Calculated properties

Q: What does vdW-DF3-opt1 give for Al4CuPdSc2 (space group Amm2, orthorhombic)?
A: The N(E) within ~0.4 eV of EF is 0.379 states/eV per atom.

Task: estimate the HSE03 result for rock-salt InAs.
Answer: N(E) within ~0.4 eV of EF 0.512 states/eV per atom

Task: estimate the HSE result for a neutral N interstitial in BaLa8Ir4 (space group P-1) (26-atom cell).
Answer: N(E) within ~0.4 eV of EF 0.621 states/eV per atom

Task: estimate the r²SCAN result for neutral antisite Sn on the Al sublattice (Sn_Al) (site 2 of 2) in SnAl3Hf12 (space group P4/mmm, tetragonal) (32-atom supercell).
Answer: N(E) within ~0.4 eV of EF 0.812 states/eV per atom

Task: estimate the DFT-LDA result for Bi2GaZr3Ta2Hf (space group Amm2, orthorhombic).
Answer: N(E) within ~0.4 eV of EF 0.672 states/eV per atom

Task: estimate the r²SCAN result for a neutral vacant As site (Va_As) (site 2 of 4) in Ga6NAs4Sb (space group Cm, monoclinic) (36-atom supercell).
Answer: N(E) within ~0.4 eV of EF 0.111 states/eV per atom

Task: estimate the r²SCAN result for a neutral Te-on-Se antisite (site 4 of 4) in Pt3TeSSe4 (space group P3m1) (36-atom cell).
Answer: N(E) within ~0.4 eV of EF 0.235 states/eV per atom

Q: What does r²SCAN give for a Mn-for-Mg substitution (Mn_Mg) (next to 5 Au, 3 In and 6 Mg) in InAu3Mg4 (space group R-3m, rhombohedral) (dopant: Mn, 6.25%)?
A: The N(E) within ~0.4 eV of EF is 0.289 states/eV per atom, the spin polarization near EF is -9.23 %, the M_tot per cell is 3.792 Bohr magnetons and the maximum spin magnetic moment on a single atom is 4.157 Bohr magnetons.

Q: What does r²SCAN give for SnZr4C2As (space group P-6m2, hexagonal)?
A: The N(E) within ~0.4 eV of EF is 0.339 states/eV per atom.

Q: What does MS1 give for a neutral Rb interstitial in RbNaHgF6 (space group P312) (27-atom cell) (remark: doubtful: the average over energy may be far from the value at the Fermi level itself, and can even change the other way)?
A: The N(E) within ~0.4 eV of EF is 0.585 states/eV per atom.

Q: What does revTPSS give for an I-for-Te substitution (I_Te) (next to 3 Ge and 3 Te) in GeSb2Te4 (space group R-3m, rhombohedral) (site fraction 1/16)?
A: The N(E) within ~0.4 eV of EF is 0.447 states/eV per atom.

Task: estimate the GAM result for a neutral In vacancy (next to 4 In and 8 Ti) in Ti4AgIn3 (space group I4/mmm) (32-atom cell).
Answer: N(E) within ~0.4 eV of EF 1.199 states/eV per atom

Q: What does HSE give for a neutral Xe interstitial (Xe_i) in GaAgMgBa (space group R3m, rhombohedral) (32-atom supercell)?
A: The N(E) within ~0.4 eV of EF is 0.444 states/eV per atom.

Task: estimate the r²SCAN result for AlNiRh2 (space group P4/mmm, tetragonal) (remark: doubtful: the average over energy may be far from the value at the Fermi level itself, and can even change the other way).
Answer: N(E) within ~0.4 eV of EF 0.881 states/eV per atom

Task: estimate the HSE result for a neutral vacant Ru site (Va_Ru) (next to 4 Pt and 8 Ru) in Pt3Ru5 (space group Cmm2, orthorhombic) (32-atom supercell).
Answer: N(E) within ~0.4 eV of EF 0.888 states/eV per atom

Q: What does GGA-PBEsol give for a Si-for-In substitution (Si_In) (next to 4 Ga and 8 In) in BiGaIn6 (space group P4/mmm, tetragonal) (site fraction 1/24) (remark: doubtful)?
A: The N(E) within ~0.4 eV of EF is 0.415 states/eV per atom.

Q: What does GGA-PBEsol give for a Zr-for-Y substitution (Zr_Y) in Zn3Au4Y (space group R-3m, rhombohedral) (site fraction 1/4)?
A: The N(E) within ~0.4 eV of EF is 0.374 states/eV per atom.

Q: What does GGA-PBEsol give for BaMn2Sn2 (space group I4/mmm)?
A: The N(E) within ~0.4 eV of EF is 0.503 states/eV per atom and the maximum spin magnetic moment on a single atom is 3.604 Bohr magnetons.

Task: estimate the r²SCAN result for Zr2Rh2Au (space group P4/mbm).
Answer: N(E) within ~0.4 eV of EF 0.643 states/eV per atom

Q: What does HSE give for Zr substituting for W in MgWRh2 (space group P4/mmm) (1 in 8)?
A: The N(E) within ~0.4 eV of EF is 0.409 states/eV per atom.

Q: What does optPBE-vdW give for NiMn5S8 (space group I-4m2, tetragonal)?
A: The N(E) within ~0.4 eV of EF is 0.533 states/eV per atom, the spin polarization near EF is -42.60 % and the maximum spin magnetic moment on a single atom is 3.307 Bohr magnetons.

Q: What does r²SCAN give for FePtPd6Ni8 (space group Cmmm)?
A: The N(E) within ~0.4 eV of EF is 0.903 states/eV per atom, the spin polarization near EF is -66.08 %, the maximum spin magnetic moment on a single atom is 3.361 Bohr magnetons and the enthalpy of mixing ΔH_mix from the I4/mmm end members PtPd3Ni4 and FePd3Ni4 is -2.021 meV per atom.

Task: estimate the GGA-PBEsol result for Co7Ti4Ge6 (space group Im-3m, cubic) (remark: doubtful: the average over energy may be far from the value at the Fermi level itself, and can even change the other way).
Answer: N(E) within ~0.4 eV of EF 0.768 states/eV per atom

Task: estimate the optB88-vdW result for a neutral vacant Al site (Va_Al) (site 3 of 3) in Al8NiY2 (space group P4/mmm, tetragonal) (33-atom supercell).
Answer: N(E) within ~0.4 eV of EF 0.318 states/eV per atom

Task: estimate the r²SCAN result for Zn substituting for Mg in MgCu5 (space group P6/mmm) (1 in 6).
Answer: N(E) within ~0.4 eV of EF 0.322 states/eV per atom

Task: estimate the SG4 result for a Mg-for-Zn substitution (Mg_Zn) in ZnSc2Y (space group P4/mmm, tetragonal) (site fraction 1/8).
Answer: N(E) within ~0.4 eV of EF 1.312 states/eV per atom

Q: What does GFN1-xTB (tight binding) give for a Hf-for-Ca substitution (Hf_Ca) in Ti2CaO4 (space group Cmcm, orthorhombic) (site fraction 1/6)?
A: The N(E) within ~0.4 eV of EF is 0.918 states/eV per atom.

Task: estimate the HSE12 result for Hg substituting for Cu in Sr3Cu2Zn2As4 (space group P-3m1) (1 in 6).
Answer: N(E) within ~0.4 eV of EF 0.119 states/eV per atom

Task: estimate the HSEsol result for CoNi2Cu5 (space group Pm).
Answer: N(E) within ~0.4 eV of EF 0.265 states/eV per atom, spin polarization near EF -19.57 % and maximum spin magnetic moment on a single atom 2.180 Bohr magnetons

Q: What does r²SCAN give for AlCo3Zr2 (space group P63/mmc, hexagonal)?
A: The N(E) within ~0.4 eV of EF is 0.868 states/eV per atom.

Task: estimate the GGA-PBEsol result for Cu2GeTe3 (space group Cm, monoclinic).
Answer: N(E) within ~0.4 eV of EF 0.235 states/eV per atom, G_VRH 23.52 GPa, Hill-averaged Young's modulus 62.22 GPa, Poisson's ratio νH in the Hill approximation 0.323, longitudinal acoustic velocity (polycrystalline average) 3.818 km s⁻¹ and vt (polycrystal) 1.954 km s⁻¹

Task: estimate the DFT-LDA result for a Fe-for-Cu substitution (Fe_Cu) in SnCuCoSc (space group F-43m, cubic) (site fraction 1/8).
Answer: N(E) within ~0.4 eV of EF 0.703 states/eV per atom